ωB97M-V//ωB97X-D3(BJ) gives gaseous HOF (name: hypofluorous acid) a cation energy change on optimisation from the neutral molecule's geometry of -0.34 eV.